Simulation summary

[PBEsol] SnSb3 (space group R-3m, no. 166): density of electronic states g(E) within roughly 0.4 eV on either side of the Fermi level = 0.396 states/eV per atom